| crystal | symmetry | system | method | E_surf [J m-2] |
|---|---|---|---|---|
| Mg₃Co₂O₆ | No. 12 | (101̄) slab, NM calculation | r²SCAN | 1.3 |
| YCo₂B₂ | No. 139 | (001) slab, NM calculation | r²SCAN+rVV10 | 2.3 |
| CuSe | No. 216 | (111) slab | r²SCAN | 0.4 |
| BaPd₂Ge₂ | No. 139 | (101) slab | r²SCAN+rVV10 | 1.0 |
| Heusler Pd2ZrAl | Fm-3m | (211) surface | r²SCAN | 1.8 |
| half-Heusler LaPtBi | No. 216 | (100) slab | GGA-PBE | 0.8 |
| Ni2ZrAl | P63/mmc | (0001) surface, no spin | r²SCAN | 2.0 |
| BaAg2Ge2 | I4/mmm | (110) surface | r²SCAN | 0.8 |
| CaScAg₂ | No. 225 | (111) slab | GGA-PBE | 0.8 |
| Zr₂N₂S | No. 164 | (011̄2) slab | r²SCAN+rVV10 | 1.4 |
| MgScAlO₄ | No. 160 | (112̄0) slab | r²SCAN | 1.4 |
| BaIr₂Ge₂ | No. 14 | (100) slab | r²SCAN+rVV10 | 1.3 |